First-principles data

At the PBEsol level, Br2 Cl4 Ge1 Rb1 Sc1 (C2, no. 5) (remark: doubtful) shows a hole effective mass mh* harmonically averaged over directions of 4.586 m₀.
At the r²SCAN+D4 level, Ga6AlN7 (R3m) shows a hole effective mass mh* harmonically averaged over directions of 0.496 m₀.
According to PBEsol, ordered Sc₀.₆₂₅Ga₀.₃₇₅N (P4mm, no. 99) has a hole effective mass mh* harmonically averaged over directions of 0.363 m₀, a G_VRH of 144.2 GPa, a VRH-averaged elastic modulus E of 352.4 GPa, an elastic tensor component C11 of 365.9 GPa and an elastic tensor component C12 of 110.2 GPa.
According to PBEsol, Br6 Ge1 K2 Pb1 (R3, no. 146) has a hole effective mass mh* harmonically averaged over directions of 0.226 m₀, a G_VRH of 7.12 GPa, a VRH-averaged elastic modulus E of 19.30 GPa, an elastic tensor component C11 of 34.26 GPa and an elastic tensor component C12 of 20.29 GPa.
According to mBJ, B4P2AsSb (Amm2) has a hole effective mass mh* harmonically averaged over directions of 0.285 m₀.
At the mBJ level, BeHgGeS4 (I-4) shows a hole effective mass mh* harmonically averaged over directions of 1.418 m₀.
At the PBEsol level, ordered In₀.₅Ga₀.₅Se (Pmn2₁, no. 31) shows a hole effective mass mh* harmonically averaged over directions of 0.352 m₀, a G_VRH of 22.34 GPa, a VRH-averaged elastic modulus E of 54.80 GPa, a Hill-averaged Poisson ratio of 0.227, a polycrystalline longitudinal sound velocity of 3.254 km s⁻¹ and a polycrystalline shear wave velocity of 1.935 km s⁻¹.
According to PBEsol, BeCd2ZnSe4 (R3m) has a hole effective mass mh* harmonically averaged over directions of 0.254 m₀, a G_VRH of 20.66 GPa, a VRH-averaged elastic modulus E of 55.43 GPa, an elastic tensor component C11 of 83.68 GPa and an elastic tensor component C12 of 40.62 GPa.
At the r²SCAN+D3(BJ) level, Al1 In1 O6 Sn1 Sr1 (R3, no. 146) (remark: doubtful) shows a hole effective mass mh* harmonically averaged over directions of 2.323 m₀.
According to AK13, Cu3 In2 O6 Sc1 (P-3m1, no. 164) (remark: doubtful) has a hole effective mass mh* harmonically averaged over directions of 4.934 m₀.
According to HISS, MgVO3 (Cmcm) has a hole effective mass mh* harmonically averaged over directions of 4.026 m₀, a G_VRH of 40.63 GPa, a VRH-averaged elastic modulus E of 110.0 GPa, a largest local spin magnetic moment μ_spin of 0.782 μ_B, a Hill-averaged Poisson ratio of 0.354 and a polycrystalline longitudinal sound velocity of 7.758 km s⁻¹.
At the PBEsol level, Ca3 S1 Se2 (P-3m1, no. 164) shows a hole effective mass mh* harmonically averaged over directions of 0.421 m₀, a G_VRH of 36.85 GPa, a VRH-averaged elastic modulus E of 90.37 GPa, an elastic tensor component C11 of 101.4 GPa and an elastic tensor component C12 of 28.15 GPa.